Calculated properties

| Compound | Symmetry | Theory | Bulk modulus K [GPa] |
|---|---|---|---|
| BaBi2Mg | I4/mmm | r2SCAN+rVV10 | 35 |
| Pt3Y2Zn | P6_3/mmc | r2SCAN | 150 |